Calculated properties

SiH2Cl2 adsorbed on bare Ge(111), with adatoms and rest atoms (2×2), coverage 0.60 per nm², intact by r²SCAN+rVV10 (remark: at best metastable, as a reacted form is lower in r2SCAN+rVV10) -> shortest nonbonded distance from Cl of the adsorbed species to Ge of the substrate surface 3.86 Å, largest change in silicon-chlorine bond length on adsorption 0.003 Å, largest change in silicon-hydrogen bond length on adsorption 0.003 Å